Q: What does r²SCAN give for Cd$_{\mathrm{Pd}}$ in tetragonal Ag$_3$La$_4$Pd in No. 123 (sublattice concentration 1/4)?
A: The lattice constant a is 3.787 Å, the lattice constant c is 15.17 Å, the mean distance from the doped site to its 8 nearest neighbours is 3.326 Å and the change in volume per atom is 0.929 %.